First-principles data

compound; symmetry; theory; result
NiSiTe; Pca21; r²SCAN; N(EF) with SOC 0.11 per eV per atom
BiIn2Y5; I4/mcm; r²SCAN; N(EF) with SOC 0.69 per eV per atom
CoIrPd; I4mm; r²SCAN; N(EF) with SOC 0.79 per eV per atom
Ti2Pt9Al; P4/mmm; r²SCAN; "N(EF) with SOC 0.36 per eV per atom; spin-orbit-corrected cohesive energy E_coh 5.79 eV/atom"